DFT results

formula; case; functional; remark; binding energy E_b of the ruthenium 3d5/2 level with respect to the Fermi energy after calibration to one experimental line [eV]; E_B(Ru 3d5/2) − E_B(substrate Ru 3d5/2) [eV]; initial-state component of the Ru 3d5/2 binding energy shift with respect to the substrate line [eV]; final-state relaxation term in BE(Ru 3d5/2) − BE(substrate Ru 3d5/2) [eV]
bare Ru(0001); "surface Ru atom (bonded to 9 Ru, and to O of the adsorbate; 0.1 Å above the adsorbate-free surface's top heavy atom; one of 3 alike) beside intact adsorbed Hf(OMe)4, coverage 0.99 per nm²"; r²SCAN ΔSCF on r²SCAN+rVV10 geometries; its lab check passed, but had no case like this; 279.89; -0.10; -0.04; -0.06